Computed values

We ran DD-PBE0 on HSE06 geometries on zinc at the indium position in c-In2O3 (charge +1, spin 1, on the In site with 6 O at a mean 2.19 Å, about C2 symmetry, nucleus: In with 6 O at 2.14 to 2.21 Å, 2.16 Å from the atom with the most spin, mean of 2 alike) (remark: a lower, rearranged state exists; the isotropic part lacks core polarization) and found that its indium-115 isotropic HFC constant is -66.8 MHz and its axial component of the ¹¹⁵In hyperfine tensor, (A∥ − a_iso)/2 is -1.76 MHz.